Computed values

compound & space group & theory & shear modulus [GPa] & Young's modulus [GPa] \\
\hline
LiBa$_{4}$IrW$_{2}$O$_{12}$ & P4/mmm & r2SCAN+U & 80 & 202 \\
IrPt3Ag4As & Amm2 & r2SCAN+rVV10 & 46 & 127 \\
La4LuBiV6O24 & C2 & DFT-r2SCAN & 48 & 128 \\
CdZnSb$_{3}$As & P4$_{1}$ & DFT-r2SCAN & 21 & 55 \\